Computed values

| formula | space group | system | experiment | functional | remark | result |
|---|---|---|---|---|---|---|
| Al9Nb3Ti4 | P4/mmm | - | - | DFT-PBE | - | density of states within about 0.4 eV of the Fermi level 0.626 states/eV per atom |
| V4HfS5Se5 | P3m1 | at 2 GPa | - | rSCAN | - | density of states within about 0.4 eV of the Fermi level 0.472 states/eV per atom; spin polarisation near the Fermi level 64.74 %; largest spin moment on one atom 1.249 μB |
| Ni2AsSb | Cm | - | - | DFT (LDA) | - | density of states within about 0.4 eV of the Fermi level 0.505 states/eV per atom |
| Sn4STe7 | P3m1 | on the lattice of Mo4STe7 | - | rev-vdW-DF2 | - | density of states within about 0.4 eV of the Fermi level 0.645 states/eV per atom |
| Mo5ZrN6 | C2/m | - | - | DFT (r2SCAN) | - | density of states within about 0.4 eV of the Fermi level 0.378 states/eV per atom |
| Mo4CrZrN6 | P3m1 | - | - | DFT-PBE | - | density of states within about 0.4 eV of the Fermi level 0.500 states/eV per atom; spin polarisation near the Fermi level 10.07 %; largest spin moment on one atom 1.420 μB |
| Ni6FeMn | Cmmm | - | - | DFT (r2SCAN) | - | density of states within about 0.4 eV of the Fermi level 0.499 states/eV per atom; spin polarisation near the Fermi level -39.54 %; largest spin moment on one atom 3.556 μB |
| Ti4Zr3N7 | R3m | +3% uniaxial strain along [0001] | - | DFT-PBE | - | density of states within about 0.4 eV of the Fermi level 0.402 states/eV per atom; energy relative to the unstrained cell 10.12 meV/atom; uniaxial stress, positive in tension 10.23 GPa |
| spinel V2AlO4 | Fd-3m | started as Fd-3m | - | DFT (LDA) | - | density of states within about 0.4 eV of the Fermi level 0.684 states/eV per atom; largest spin moment on one atom 0.000 μB |
| Sn4TaS10 | P-3m1 | +1.6% uniaxial strain along [1-100], other dimensions held | - | DFT (LDA) | - | density of states within about 0.4 eV of the Fermi level 0.181 states/eV per atom |
| Al7NiPt2Ru4 | P4mm | -1.6% uniaxial strain along [110] | - | DFT (r2SCAN) | - | density of states within about 0.4 eV of the Fermi level 0.416 states/eV per atom; energy relative to the unstrained cell 3.367 meV/atom; uniaxial stress, positive in tension -5.073 GPa |
| Ru2Sr3O7 | I4/mmm | - | - | DFT-PBE | - | density of states within about 0.4 eV of the Fermi level 0.388 states/eV per atom; spin polarisation near the Fermi level -28.69 % |
| Ta2La3N3O4 | I-4m2 | - | - | DFT-PBE | - | density of states within about 0.4 eV of the Fermi level 0.266 states/eV per atom |
| V2HfGeO8 | P-4m2 | on the lattice of HfZr2GeO8 | - | DFT-PBEsol | - | density of states within about 0.4 eV of the Fermi level 0.364 states/eV per atom; spin polarisation near the Fermi level 88.23 %; largest spin moment on one atom 0.973 μB |
| Nb2TiHf3N6 | C2/m | +1.5% uniaxial strain along [001] | - | TPSS | - | density of states within about 0.4 eV of the Fermi level 0.358 states/eV per atom |
| L12 MnPt3 | Pm-3m | spins alternating (110) planes | MnPt3 (Cu3Au type, Pm-3m): ordered moment 3.64 μB (for Mn, ordered state) | optB88-vdW | - | density of states within about 0.4 eV of the Fermi level 0.857 states/eV per atom; largest spin moment on one atom 3.720 μB; energy relative to the ferromagnetic start 13.86 meV per Mn atom |
| ReWS4 | P2_1/m | at 2 GPa | - | r2SCAN+D3(BJ) | - | density of states within about 0.4 eV of the Fermi level 0.303 states/eV per atom |
| Nb2TaN3 | Cmcm | Cmcm order with 33% unlike pairs | - | DFT-PBE | - | density of states within about 0.4 eV of the Fermi level 0.192 states/eV per atom; energy relative to the Amm2 order -0.889 meV/atom |
| Pb3Sr2BaO9 | P4/mmm | - | - | DFT (r2SCAN) | doubtful | density of states within about 0.4 eV of the Fermi level 0.067 states/eV per atom |
| NbReS2Te2 | Pmn21 | +2.4% biaxial strain in the (001) plane | - | r2SCAN+D3(BJ) | - | density of states within about 0.4 eV of the Fermi level 0.389 states/eV per atom; energy relative to the unstrained cell 14.21 meV/atom; mean in-plane stress, positive in tension 3.948 GPa |
| Pt10In2CS | Pmmm | - | - | DFT-PBEsol | - | density of states within about 0.4 eV of the Fermi level 0.399 states/eV per atom |
| cubic Ti2C | - | +3% biaxial strain in the (001) plane | - | MS2 | - | density of states within about 0.4 eV of the Fermi level 0.552 states/eV per atom |
| WTi2ReS8 | P-6m2 | - | - | vdW-DF-C09 | doubtful | density of states within about 0.4 eV of the Fermi level 0.373 states/eV per atom; spin polarisation near the Fermi level 7.64 % |
| CaTi4S8 | R-3m | +2% uniaxial strain along [11-20], other dimensions held | - | DFT-PBE | doubtful | density of states within about 0.4 eV of the Fermi level 0.486 states/eV per atom |